First-principles data

DFT-PBEsol gives Hg2CdSnS4 [I-4] (remark: doubtful: the cell and its end members may not have kept one structure) an excess enthalpy over a mechanical mixture of I-42m SnHg3S4 and I-42m SnCd3S4 of 1.195 meV atom⁻¹.